Computed values

| crystal | space group | case | theory | surface energy [J/m2] |
|---|---|---|---|---|
| Rh2NiTb2 (021) | Cmce | no spin | r²SCAN | 1.47 |